| Compound | Case | Functional | Remark | Molecular adsorption energy (negative if bound) [eV] |
|---|---|---|---|---|
| amorphous SiO2 film surface with an areal OH density of 4.1/nm² | MoCl5 adsorbed on a full inhibitor layer of ethanol (bound by EtOH + OH* → C2H5O* + H2O; 3.4 per nm²), slab cell with a surface area of 1.45 nm² | rev-vdW-DF2//r2SCAN+rVV10 | not checked against measurements; one patch of a glass that a learned potential made; the slab has a lower form | -0.55 |